Computed values

r2SCAN+rVV10 gives a surface Mo atom (bonded to H and 10 Mo, and to C of the adsorbate; 0.1 Å above the adsorbate-free surface's top heavy atom) beside reacted AlHMe2 (split into CH3Al (on Mo), H (on Mo) and CH3 (on Mo)) on bare (110)-oriented molybdenum surface (surface coverage 0.89 nm⁻²) (remark: other products may be lower) a r(Mo-H) of 2.01 Å, a Mo-Mo bond length (min) of 2.69 Å, an upper end of the Mo–Mo bond-length range of 3.16 Å and a d(Mo–C_ads) of 2.43 Å.
r²SCAN predicts that an O atom (bonded to 1 In and 2 Ga; 3.60 Å from the defect) at an O vacancy (charge +2; the missing O was bonded to 3 In and 1 Ga; nearest metals Ga at 2.1 Å, In at 2.5 Å, In at 2.5 Å, In at 2.7 Å and In at 3.3 Å) in amorphous In-Ga-Zn oxide (In:Ga:Zn = 3:1:1) (remark: not checked against measurements; a learned potential made the glass; without the cell's charged background, about 0.2 eV higher per unit of positive charge; with the core hole its sign may differ) has an initial-state O 1s binding energy relative to the average for oxygen in the defect-free film of 0.17 eV and an O 1s BE shift (initial state only, same atom, defective minus pristine) of -0.03 eV.
rev-vdW-DF2//r2SCAN+rVV10 predicts that the etch step (*O)3Ti(OH) + HCl(g) → (*O)3TiCl + H2O(g) (HCl replacing OH; Ti in place of the reacting Si atom) on SiO₂(101) surface in the α-cristobalite phase with a silanol number of 4.9 OH/nm² (single silanols) (in-plane cell area of 1.63 nm²) (remark: r2SCAN+rVV10 missed its lab check on barriers; a higher saddle may lie on the way; the saddle covers only a later part of the step) has an E_act (measured from the beginning of the reaction pathway) of 0.26 eV, an energy of the transition state with respect to the infinitely separated reactants of -0.54 eV and an overall barrier height (greatest energy of any state above any preceding one, desorption steps included) of 0.58 eV.
rev-vdW-DF2 predicts that solid Cu(OAc) (chain structure, space group P21/m, 4 formula units per primitive cell) (remark: this method missed its lab check on differences between like compounds; melting and decomposition are ignored; this method overstates metal-organics' vapor pressures, on average over tenfold; a free molecule has an imaginary mode; this functional's sublimation energies depend on the pseudopotentials) has a base-10 logarithm of the vapor pressure in Pa at 25 °C of -5.8, a base-10 logarithm of the vapor pressure in Pa at 150 °C of 0.5, a base-10 logarithm of the vapor pressure in Pa at 200 °C of 2.1, a base-10 logarithm of the vapor pressure in Pa at 250 °C of 3.3 and a temperature for a sublimation pressure of 1 Torr of 475 K.
r2SCAN+rVV10 gives rutile TiO2 with 1 Be for Ti and 1 interstitial Be in 16 formula units (lowest arrangement found, stress-free, space group C2/m) (remark: not checked against measurements; the rutile cell is partly reconstructed; the rutile cell can't hold a distortion that may lower it) an O weight at the valence band maximum (VBM) of 0.97, a normalized projection of the CBM onto Ti atoms of 0.95 and a normalized projection of the CBM onto O atoms of 0.05.
LAK on r2SCAN geometries predicts that an O atom (bonded to 1 In and 2 Zn; to 2 In and 2 Zn without the defect; 3.20 Å from the defect) at an O vacancy (charge 0; the missing O was bonded to 1 In and 2 Zn; nearest metals In at 1.8 Å, Zn at 1.8 Å, Zn at 2.2 Å, Zn at 2.8 Å and In at 3.4 Å) in amorphous phase of In-Ga-Zn-O with 1:1:2 cation stoichiometry (remark: such values missed their lab check; a learned potential made the glass) has an oxygen-17 quadrupolar coupling C_Q of -2.98 MHz.
r2SCAN-D4/SMD//B3LYP-D4 gives aqueous Zr-O scission with HF₂⁻ as the etching species (ZrF₃-OZr(OH)₃ cluster for ZrO₂) (3 additional explicit water molecules, 1 M etchant, pathway in which the metal first binds the incoming group) (remark: this method missed its lab check; the metal has fewer neighbors than in many solids, so may react far more easily than its film; the metal may hold too few waters; ωB97M-V's barriers on metals are below measured ones; forms with a further bridge, which can be much lower, were left out) a Gibbs free energy of activation ΔG‡ at 25 °C for the greatest climb from the reactants or any previously reached minimum of 45.6 kJ mol⁻¹ and a per-bond log10 TST rate (rate in s⁻¹) for 1 M etchant at T = 25 °C of 4.8.
LAK with a full core hole on r2SCAN geometries gives the O atom (of those within 4 Å) whose 1s level changes most at an O vacancy (charge 0) in amorphous InGaZnO4 of low density (4.75 g/cm³) (remark: such values missed their lab check; a learned potential made the glass; some sites aren't minima in HSE06; some sites include a lasting rearrangement of the glass) a ΔE_onset at the O K absorption edge (same atom, with defect minus without), mean over 15 sites of -0.34 eV, a defect-induced shift of the O K-edge XAS onset for the same atom (lowest of 15 sites) of -1.03 eV, an O K-edge absorption onset shift relative to the same atom without the defect, maximum over 15 sites of 0.22 eV, an O K-edge onset shift std. dev. (1σ, 15 sites) of 0.36 eV, an average defect-induced shift in the oxygen K-edge absorption onset over the 3 sites with 2 In and 1 Ga bonded neighbours, each referenced to the same atom without the defect of -0.22 eV and a shift of the onset of the O K-edge absorption (relative to the same atom without the defect, mean over the 4 sites where it's bonded to 1 In, 1 Ga and 1 Zn) of -0.52 eV.
binary-encounter-Bethe (BEB) theory on Hartree-Fock orbitals with an ωB97M-V threshold gives gaseous Zr(SiH3)Cl3 (name: trichloro(silyl)zirconium) (remark: not checked against measurements; Hartree-Fock's electronic state may differ from DFT's) a total electron-impact ionization cross section at the peak of 16.9 Å² and an electron impact energy at maximum σ_ion of 68 eV.
RPBE on r2SCAN+rVV10 geometries gives a shorted MIM capacitor with a wurtzite Al₀.₆₇Sc₀.₃₃N(0001) dielectric and Pt(111) electrodes (8 cation planes thick, ordered alloy with zigzag chains of the rarer cation, at -2% biaxial strain, fcc Pt strained to fit the film, abrupt single-domain model) (remark: not checked against measurements) an E⊥ in the film (normal to the film plane, negative if opposing P) of 2.1 MV/cm.
r2SCAN+rVV10 predicts that the reaction Si-O + HF → Si-F + H-O of one molecule with one Si-O bond in carbon-doped oxide (SiCOH) with two CH3 for every three Si (amorphous Si₂₇C₁₈O₄₅H₅₄ model) (in the pre-reaction complex at one 1.64 Å bond selected for its low-energy transition state, attacked Si coordinated to 3 O and 1 C, leaving O to 2 Si at 127° to that bond) (remark: the glass is a bond-switching model) has an internuclear distance r between the attacked silicon and the leaving oxygen of 1.67 Å, a separation between the Si under attack and the incoming molecule's F of 3.74 Å, a F(molecule)–H(transferred) distance of 0.96 Å and a distance between the leaving O and the transferred H of 1.62 Å.
harmonic transition-state theory on rev-vdW-DF2 predicts that CH₃C(CH₂)NH₂(ads) → CH₂C(CH₂)NH₂(ads) + H(ads) on Ni-terminated δ-Ni₂Si(100) (axes b < a < c) (remark: this method missed its lab check on barriers) has a lg(k_fwd/s⁻¹) at 200 °C of 4.8, a lg(k_fwd/s⁻¹) at 300 °C of 6.3, a lg(k_fwd/s⁻¹) at 400 °C of 7.4, a lg(k_rev/s⁻¹) at 300 °C, site-normalised, unit coverages of 7.3 and a log10 γ at 300 °C, γ = reaction probability per gas-surface collision of 0.0.
rev-vdW-DF2//r2SCAN+rVV10 gives the etch reaction ZnO(s) + 2 H(Me2amd)(g) → Zn(Me2amd)2(g) + H2O(g) (Me2amd = N,N'-dimethylacetamidinate) of bulk ZnO (space group P63mc) (remark: only r2SCAN+rVV10 has a lab check's verdict) an overall reaction energy, normalised to the number of atoms removed of 1.14 eV.
PBEsol on r2SCAN geometries gives interstitial Mo in amorphous Zr₂Al₂O₇ (EF − E_VBM = Eg/2) (remark: not checked against measurements; a learned potential made the glass) a preferred charge state of 3 e.
r2SCAN+rVV10 gives RuCpEt(CO)2 adsorbed on bare W(110) (molecular adsorption, coverage 0.88 nm⁻²) a largest change in C-H bond length on adsorption of 0.092 Å.
PBEsol on rescaled r2SCAN geometries gives a freestanding (100) thin film (t = 0.77 nm) of iridium (space group Fm3̄m) (number of atomic layers N = 4) (remark: not checked against measurements) an excess energy with respect to bulk at 0 K of 0.773 eV/atom and an energy relative to bulk, normalised to the nominal surface area (T = 0 K) of 3.37 J m⁻².